aqueous [WO2(C3H4O3)(OH)(H2O)]⁻ (distorted octahedral, singlet, ligand bound by 1 alcohol O and 1 carboxyl O; ligand, in any protonation state: L-lactate) was studied in B3LYP-D4/C-PCM with no outer waters, where its W–O bond length to the ligand's alcohol group equals 1.950 angstrom, its W–O(carboxyl) distance equals 2.172 angstrom, its minimum W–O(oxo) distance equals 1.741 angstrom, its longest W–oxo bond length equals 1.754 angstrom, its bond length R(W–OH) equals 1.946 angstrom and its length of the W–O(aqua) bond equals 2.431 angstrom.